At the r2SCAN ΔSCF on r2SCAN+rVV10 geometries level, a surface Al atom (bonded to 3 O, and to N of the adsorbate; 0.3 Å above the adsorbate-free surface's top heavy atom) beside intact adsorbed HNEt2 on bare α-Al2O3(0001) (coverage 0.73 per nm²) shows an E_B(Al 2p3/2) − E_B(substrate Al 2p3/2) of -0.51 eV, a ΔBE_initial(Al 2p3/2) vs. substrate peak of -0.82 eV and an Al 2p3/2 core-level shift from the substrate line (final-state part only) of 0.31 eV.
According to r2SCAN ΔSCF on r2SCAN+rVV10 geometries, a surface Al atom (bonded to 3 N, and to O of the adsorbate; level with the adsorbate-free surface's top heavy atom) beside reacted AlMe2(OiPr) (split into C4H10AlO (on Al and N) and CH3 (on Al)) on bare AlN(10-10) (coverage 0.59 per nm²) (remark: its lab check passed, but had no case like this; other products may be lower) has an E_B(Al 2p3/2) − E_B(substrate Al 2p3/2) of 0.43 eV, a ΔBE_initial(Al 2p3/2) vs. substrate peak of 0.24 eV and an Al 2p3/2 core-level shift from the substrate line (final-state part only) of 0.19 eV.
According to PBEsol ΔSCF on r2SCAN+rVV10 geometries, an Al atom (in C4H10AlO; bonded to O and C, and to 2 Ir of the surface) of the adsorbed product of the step AlMe2(OiPr) → AlMe(OiPr)* + Me* on bare Ir(111) (coverage 0.98 per nm²) (remark: not checked against measurements; the product may have lower forms) has a core-level Al 2p3/2 binding-energy shift (relative to Al bonded to O and 2 C in gaseous AlMe2(OiPr), after adding the adsorbate-free surface's work function) of -1.27 eV.
According to PBEsol ΔSCF on r2SCAN+rVV10 geometries, an Al atom (in CH3Al; bonded to C, and to 3 O of the surface) of the adsorbed product of the step AlMe2* → AlMe* + Me* (earlier: AlMe3 monomer dissociates at its bond to Me) on TiO2(101) (anatase, clean surface) (adsorption density 0.86 nm⁻²) (remark: not checked against measurements; the product may have lower forms) has an Al 2p3/2 XPS binding energy relative to that of Al with 3 C neighbours in trimethylaluminium vapour of -0.28 eV.
At the PBEsol ΔSCF on r2SCAN+rVV10 geometries level, an Al atom (in C2H6Al; bonded to 2 C, and to 2 Au of the surface) of the adsorbed product of the step AlMe3 → AlMe2* + Me* on bare Au(111) (coverage 0.86 per nm²) (remark: not checked against measurements; the real surface's full reconstruction is left out; the product may have lower forms) shows a core-level Al 2p3/2 binding-energy shift (relative to Al bonded to 3 C in gaseous AlMe3, after adding the adsorbate-free surface's work function) of -1.62 eV.
According to all-electron r2SCAN ΔSCF on r2SCAN+rVV10 geometries, an Al atom (bonded to 4 Cl; one of 2 alike) of gaseous aluminium trichloride dimer (Al2Cl6) (gas phase, single molecule) (remark: its lab check passed, but lacked some of these elements) has a XPS chemical shift of Al 2p3/2 vs. Al bonded to 3 Cl in AlCl3(g) of -0.07 eV.
At the r2SCAN ΔSCF on r2SCAN+rVV10 geometries level, an Al atom (bonded to 3 C, and to O of the surface) of intact adsorbed AlEt3 on bare monoclinic HfO2(001) (coverage 0.95 per nm²) (remark: not checked against measurements; the surface is metastable, as it has a lower form; at best metastable, as a reacted form is lower) shows an Al 2p3/2 binding energy shift with respect to Al bound to 3 C in gas-phase triethylaluminum of -0.84 eV, an initial-state part of the Al 2p3/2 shift (relative to Al bonded to 3 C in gaseous AlEt3) of 0.44 eV and a final-state (screening) part of the Al 2p3/2 shift (relative to Al bonded to 3 C in gaseous AlEt3) of -1.28 eV.
At the PBEsol ΔSCF on r2SCAN+rVV10 geometries level, an Al atom (in AlCl2; bonded to 2 Cl, and to 2 O of the surface) of the adsorbed product of the step O-H* + AlCl3 → O-AlCl2* + HCl on hydroxylated hexagonal La2O3(0001), with 10.0 OH per nm² (coverage 0.83 per nm²) (remark: not checked against measurements; one of several forms of this termination; the surface is metastable, as it has a lower form; the product may have lower forms; a little less sure, as it converged slowly) shows a XPS chemical shift of Al 2p3/2 vs. Al bonded to 3 Cl in AlCl3(g) of -4.77 eV.
According to r2SCAN ΔSCF on r2SCAN+rVV10 geometries, an Al atom (in CH3Al; bonded to C, and to 3 Cu of the surface) of the adsorbed product of the step AlMe2* → AlMe* + Me* (earlier: AlMe3 monomer dissociates at its bond to Me) on Cu(111) (clean surface) (adsorption density 1.14 nm⁻²) (remark: not checked against measurements; the product may have lower forms) has a core-level Al 2p3/2 binding-energy shift (relative to Al bonded to 3 C in gaseous AlMe3, after adding the adsorbate-free surface's work function) of -1.82 eV, an initial-state part of the Al 2p3/2 shift (relative to Al bonded to 3 C in gaseous AlMe3, after adding the adsorbate-free surface's work function) of 1.86 eV and a final-state (screening) part of the Al 2p3/2 shift (relative to Al bonded to 3 C in gaseous AlMe3, after adding the adsorbate-free surface's work function) of -3.68 eV.
According to r2SCAN ΔSCF on r2SCAN+rVV10 geometries, an Al atom (bonded to 3 C, and to O of the surface) of intact adsorbed AlEt3 on hydroxylated monoclinic ZrO2(-111), with 4.5 bridging OH per nm² (coverage 0.75 per nm²) (remark: not checked against measurements; a bond of the surface opens) has an Al 2p3/2 binding energy shift with respect to Al bound to 3 C in gas-phase triethylaluminum of -2.25 eV, an initial-state part of the Al 2p3/2 shift (relative to Al bonded to 3 C in gaseous AlEt3) of -0.98 eV and a final-state (screening) part of the Al 2p3/2 shift (relative to Al bonded to 3 C in gaseous AlEt3) of -1.27 eV.
According to r2SCAN ΔSCF on r2SCAN+rVV10 geometries, an Al atom (in AlCl2; bonded to 2 Cl, and to 2 O of the surface) of the adsorbed product of the step O-H* + AlCl3 → O-AlCl2* + HCl on hydroxylated (111)-oriented slab of bixbyite In2O3 with 3.4 bridged OH groups per nm² (adsorption density 0.56 nm⁻²) (remark: not checked against measurements; the product may have lower forms) has a XPS chemical shift of Al 2p3/2 vs. Al bonded to 3 Cl in AlCl3(g) of -3.89 eV, an Al 2p3/2 XPS shift due to initial-state effects, relative to Al with 3 bonded Cl neighbors in AlCl3 vapor of -2.80 eV and a final-state contribution to the Al 2p3/2 core-level shift relative to Al bonded to 3 Cl in gas-phase AlCl3 of -1.09 eV.
According to HSE06 ΔSCF on r2SCAN+rVV10 geometries, an Al atom (bonded to 2 C and Cl, and to N of the surface) of intact adsorbed AlMe2Cl on amorphous Si3N4 surface bearing 4.3 F nm⁻² and 4.3 NH nm⁻² (adsorption density 0.86 nm⁻²) (remark: not checked against measurements; one small patch, and a learned potential made the glass; the surface is metastable, as it has a lower form) has a shift in Al 2p3/2 binding energy from that of Al bonded to 2 C and Cl in gas-phase dimethylaluminum chloride (DMAC) of -2.70 eV.
At the r2SCAN ΔSCF on r2SCAN+rVV10 geometries level, an Al atom (in C2H6Al; bonded to 2 C, and to O of the surface) of reacted AlMe3 (split into C2H7AlO (with OH from the slab, with no bond to the surface) and CH3 (on Si)) on Si0.5Ge0.5(100) surface with OH bound to the Si atom and H to the Ge atom of each dimer, on alternating sides of the row (adsorption density 0.82 nm⁻²) (remark: not checked against measurements; one random arrangement of the alloy; other products may be lower) shows an Al 2p3/2 XPS binding energy relative to that of Al with 3 C neighbours in trimethylaluminium vapour of -1.52 eV, an initial-state component of the Al 2p3/2 core-level shift (CLS) with respect to Al bonded to 3 C in the free AlMe3 molecule of 0.16 eV and a final-state term of the Al 2p3/2 CLS (total minus initial-state part) relative to Al bonded to 3 C in gaseous AlMe3 of -1.68 eV.
At the HSE06 ΔSCF on r2SCAN+rVV10 geometries level, an Al atom (bonded to 2 C and Cl, and to O of the surface) of intact adsorbed AlMe2Cl on amorphous Si2N2O with 1.7 NH2, 3.4 OH and 3.4 NH per nm² (coverage 0.85 per nm²) (remark: not checked against measurements; one small patch, and a learned potential made the glass; the surface is metastable, as it has a lower form) shows a shift in Al 2p3/2 binding energy from that of Al bonded to 2 C and Cl in gas-phase dimethylaluminum chloride (DMAC) of -2.04 eV.